formula	symmetry	case	functional	calculated band-gap energy [eV]	experimental value
YScTa2O8	P2	+2% uniaxial strain along [010]	DFT-PBE	4.18	-
zinc-blende ZnS	F-43m, #216	+1% uniaxial strain along [110], other dimensions held	GW (G0W0 from PBE)	3.06	unstrained ZnS (sphalerite, F-43m): band gap 3.7 eV (0 K)
rhombohedral Ba<sub>2</sub>LaTaO<sub>6</sub> (barium lanthanum tantalum oxide)	R-3, #148	+3% biaxial strain in the (0001) plane	DFT-PBE	3.32	-
SbAsSe2Te	-	sheet	DFT-PBE	0.58	-